Computed values

rhombohedral AlCoFe3 [R-3m]
functional: DFT-r2SCAN
modulus of rigidity: 82 GPa
modulus of elasticity: 210 GPa